Computed values

When Ge in place of one Si atom 2.7 Å below the Si-terminated hexagonal MoSi2(10-11) surface is calculated with BEEF-vdW on rescaled rev-vdW-DF2 geometries (remark: the same calculation in rev-vdW-DF2 missed its lab check on pure metals), the E_sub (Ge replacing Si, solid Ge and Si as references) is 0.72 eV and the solute segregation energy (zero at the corresponding site 4.5 Å deep, negative where this site is more stable) is -0.03 eV.
We ran rev-vdW-DF2 on Cl substituting for one Ir atom at a depth of 4.4 Å in Ir(111) (remark: this method missed its lab check on pure metals) and found that its energy to replace one iridium atom with chlorine, referred to gaseous HCl less half a molecule of H₂ and to solid iridium is 4.83 eV.
We ran PBEsol on r2SCAN geometries on Ti_Ta in a-Ta₄N₅ (unweighted average over sites) (remark: not checked against measurements; a learned potential made the glass) and found that its substitution energy relative to bulk Ti and bulk Ta is -1.04 eV.
When In substituting for one Mo atom at a depth of 4.6 Å in Mo(100) is calculated with rev-vdW-DF2 (remark: this method missed its lab check on pure metals), the substitution energy of In for Mo (In referenced to gas-phase InH₃ minus 3/2 H₂, Mo to solid Mo) is -0.72 eV.
When Ru in place of one Mo atom 0.6 Å below the Si-terminated Mo3Si(110) surface is calculated with r2SCAN+rVV10 on rescaled rev-vdW-DF2 geometries (remark: the same calculation in rev-vdW-DF2 missed its lab check on pure metals), the E_sub (Ru replacing Mo, solid Ru and Mo as references) is 0.17 eV and the solute segregation energy (zero at the corresponding site 4.1 Å deep, negative where this site is more stable) is -0.30 eV.
We ran BEEF-vdW on rescaled rev-vdW-DF2 geometries on the CoSi(100) slab with one Ni atom substituted at the Co site 0.1 Å below its Co/Si-terminated surface (remark: the same calculation in rev-vdW-DF2 missed its lab check on pure metals; the clean slab may be magnetic) and found that its substitution energy (Ni taken from ferromagnetic solid Ni, Co returned to ferromagnetic solid Co) is -0.32 eV.
We ran RPBE on rescaled rev-vdW-DF2 geometries on the Al_Ti defect 1.0 Å beneath the Si-terminated (111) surface of C54-TiSi₂ (lattice constants ordered a < b < c) (remark: the same calculation in rev-vdW-DF2 missed its lab check on pure metals; the clean surface is partly reconstructed) and found that its E_sub (Al replacing Ti, solid Al and Ti as references) is 1.80 eV and its solute segregation energy (zero at the corresponding site 4.7 Å deep, negative where this site is more stable) is -1.05 eV.
When the MnP-type RhSi(011) slab in which one Rh atom 0.5 Å below the Si-terminated surface is replaced by Sb (unit cell with b < a < c, Sb leaves the site during geometry optimization) is calculated with rev-vdW-DF2 (remark: this method missed its lab check on pure metals; metastable, as the impurity lies lower away from the site), the substitution energy of Sb for Rh (Sb referenced to gas-phase SbH₃ minus 3/2 H₂, Rh to solid Rh) is -0.20 eV.
We ran rev-vdW-DF2 on W substituting for one Cu atom at a depth of 1.8 Å in Cu(100) (remark: this method missed its lab check on pure metals) and found that its E_sub (W replacing Cu, solid W and Cu as references) is 2.03 eV and its solute segregation energy (zero at the corresponding site 5.4 Å deep, negative where this site is more stable) is 0.01 eV.
We ran BEEF-vdW on rescaled rev-vdW-DF2 geometries on antimony replacing one aluminum atom in the outermost layer of the (110) surface of CoAl terminated by aluminum and cobalt (remark: the same calculation in rev-vdW-DF2 missed its lab check on pure metals) and found that its substitution energy of Sb for Al (Sb referenced to gas-phase SbH₃ minus 3/2 H₂, Al to solid Al) is -1.63 eV and its solute segregation energy (zero at the corresponding site 4.1 Å deep, negative where this site is more stable) is -2.44 eV.
When substitutional Ag at the Ir site 0.3 Å below the Al/Ir-terminated IrAl(110) surface is calculated with r2SCAN+rVV10 on rescaled rev-vdW-DF2 geometries (remark: the same calculation in rev-vdW-DF2 missed its lab check on pure metals), the E_sub (Ag replacing Ir, solid Ag and Ir as references) is 0.89 eV and the solute segregation energy (zero at the corresponding site 4.4 Å deep, negative where this site is more stable) is -1.61 eV.
We ran rev-vdW-DF2 on Mo substituting for one Rh atom at a depth of 4.3 Å in Rh(111) (remark: this method missed its lab check on pure metals) and found that its E_sub (Mo replacing Rh, solid Mo and Rh as references) is -1.02 eV.